DFT results

We ran detailed balance with unit sticking on RPBE//rev-vdW-DF2 on Zn* on Co(0001) (remark: the same calculation in rev-vdW-DF2 missed its lab check on binding energies) and found that its lg(k_des/s⁻¹) at T = 200 °C is 3.9, its lg(k_des/s⁻¹) at T = 300 °C is 5.6 and its lg(k_des/s⁻¹) at T = 400 °C is 6.8.
We ran detailed balance with unit sticking on optB88-vdW//rev-vdW-DF2 on AlCp adsorbed on Al/Co-terminated CoAl(110) (remark: the same calculation in rev-vdW-DF2 missed its lab check on binding energies) and found that its lg(k_des/s⁻¹) at T = 200 °C is -14.2, its lg(k_des/s⁻¹) at T = 300 °C is -8.9 and its lg(k_des/s⁻¹) at T = 400 °C is -5.3.
When adsorbed SiCl(CH₃)₃ on Mo(110) is calculated with detailed balance with unit sticking on rev-vdW-DF2 (remark: this method missed its lab check on binding energies), the lg(k_des/s⁻¹) at T = 200 °C is 9.2, the lg(k_des/s⁻¹) at T = 300 °C is 10.3 and the lg(k_des/s⁻¹) at T = 400 °C is 11.0.
We ran detailed balance with unit sticking on r2SCAN+rVV10//rev-vdW-DF2 on Sc(N(CH3)2)3 adsorbed on Sc/Si-terminated ScSi(010) (axes c < a < b) (remark: the same calculation in rev-vdW-DF2 missed its lab check on binding energies; the program warned about an electronic state) and found that its lg(k_des/s⁻¹) at T = 200 °C is -23.2, its lg(k_des/s⁻¹) at T = 300 °C is -15.7 and its lg(k_des/s⁻¹) at T = 400 °C is -10.5.